First-principles data

| Crystal | Symmetry | Case | Functional | Remark | Result |
|---|---|---|---|---|---|
| hexagonal Ta4AuC2S | P-6m2 | - | LDA | - | density of states within about 0.2 eV of the Fermi energy 0.330 states/eV per atom |
| monoclinic LuSbCl6 | C2 | - | HSE06+D3 | - | density ρ 3.455 g/cm3; avg. NN distance r_NN 2.608 angstrom; unit cell dimension a 6.796 angstrom; b-axis lattice constant 11.76 angstrom; c 6.522 angstrom; conventional unit cell angle β 110.0 ° |
| Mg4RhCu3 | P4/mmm | - | r²SCAN+SOC | - | density of states within about 0.2 eV of the Fermi energy 0.407 states/eV per atom |
| rhombohedral ScNaTe2 | R3m | - | GGA-PBEsol | doubtful | total (electronic + ionic) dielectric constant 17 |
| tetragonal BaPt2As | I-42d | -3% strain along [110], no Poisson relaxation | LDA | - | density of states within about 0.2 eV of the Fermi energy 0.271 states/eV per atom; axial stress under uniaxial loading (tensile positive) -3.166 GPa |
| tetragonal YCoGa5 | P4/mmm | - | HSE | - | V/N 17 Å³/atom |
| cubic aluminum orthoniobate (AlNbO4) | F-43m | lattice parameters set to AlVO4 values | HSE | - | avg. NN distance r_NN 1.680 angstrom; average Nb-site bond length (4 nearest neighbors) 1.772 angstrom |
| cubic TiPt2In | Fm-3m | lattice parameters set to TiNi2In values | GGA-PBEsol | - | softest optical mode frequency at q = 0 (negative if unstable) 101.4 1/cm |
| η-Ti3N2 | R-3m | - | GGA-PBEsol | - | K_0 215 GPa |
| cubic ScCo4Zn | F-43m | - | MS-B86bl | - | total magnetic moment per atom 0.9 μB per atom |
| orthorhombic Y4AsSb3 | Cmmm | - | rev-vdW-DF2 | doubtful: it includes the strain energy of another functional's geometry | enthalpy of formation -1.3 eV per atom |
| rhombohedral Ga2Al5P4As3 | R3m | - | PET-OMat-S (machine-learned potential) | - | V/N 22 Å³/atom |
| orthorhombic PtAg5 | Cmmm | - | N12 | - | enthalpy of formation 0.0 eV per atom |
| tetragonal SrZrO2Se | P4mm | - | PBEsol on HSE06 bands+SOC | - | electron mobility (directional average, 300 K) 47.05 cm² V⁻¹ s⁻¹; in-plane (basal) electron mobility at 300 K 15.02 cm² V⁻¹ s⁻¹; 300 K electron mobility along the crystallographic c-axis 111.1 cm² V⁻¹ s⁻¹ |
| MgFeO2 | P4/mmm | - | r²SCAN | doubtful: the run may have ended in a false, metastable or unconverged electronic or spin state | softest optical mode frequency at q = 0 (negative if unstable) 219.6 1/cm |
| monoclinic Al2InGa2As5 | Cm | biaxially strained by +2.4% in the (010) plane, cell otherwise fixed | PET-OMAD-S+D3(BJ) (machine-learned potential) | without LO-TO splitting | top zone-centre optical mode 341 1/cm |